| crystal | system | functional | remark | EB(F 1s) (adsorbate-free surface E_vac = 0, calibrated to one experimental line) [eV] |
|---|---|---|---|---|
| bare AlN(10-10) | F atom (in F4Mo; bonded to Mo) of reacted MoF6 (split into F4Mo (on Al and N) and 2 × F (on Al)), coverage 1.08 per nm² | r2SCAN ΔSCF on r2SCAN+rVV10 geometries | its lab check passed, but had no case like this; other products may be lower; less sure, as electrons probably drifted into a level that the hole pulls down | 689.68 |